* Ag$_7$Pd$_2$ [I4/mmm]: EAM (force field) lowest optical-branch frequency at the BZ center (negative for an imaginary mode) 36.21 cm⁻¹